Calculated properties

Crystal; Space group; Case; Functional; Volume per atom [Å³ per atom]
L10 NiPd; P4/mmm; 1 + 1 superlattice; PBEsol; 13
BaNiPdAs₂; P2₁/m; periodic 1/1 multilayer; PET-OMat-S (machine-learned potential); 22